Calculated properties

According to MACE-MPA-0 (machine-learned potential), Hf₄AlNbC₆ in C2, monoclinic has a transverse elastic wave velocity in the polycrystal of 3.896 km/s and an elastic-constant Debye temperature T_D of 561.0 K.
At the PBEsol level, a sulfur substitutional on nitrogen (site 2 of 3) in Hf₃CN₂ in P2/m, monoclinic (1 out of 8) shows a density of states within about 0.4 eV of the Fermi energy of 0.267 states/eV per atom.
At the r2SCAN level, SrH₂(311) surface in Fm3̄m, cubic (10.6 Å thin film) shows an ionisation energy of 4.11 eV.
According to HSE06, Al₂NP(112̄0) surface in R3m, rhombohedral (5.2 Å thin film) has an electron affinity of 4.08 eV.
According to PBE, neutral indium on the aluminum site (site 1 of 2) in Al₃In in I4/mmm, tetragonal (36-atom cell, In-rich growth conditions) has an energy of formation of 0.39 eV.
According to PBEsol, Ta₂MoCN₂ in Pm, monoclinic has a density of states within about 0.4 eV of the Fermi energy of 0.142 states/eV per atom.
According to TPSS, CsCNS(100) surface in Pnma, orthorhombic (4.1 Å thin film) has an ionisation energy of 5.88 eV.
According to MACE-MPA-0 (machine-learned potential), a neutral nitrogen vacancy defect in rock-salt HfN (32-atom cell, Hf-rich growth conditions) has an energy of formation of -0.48 eV.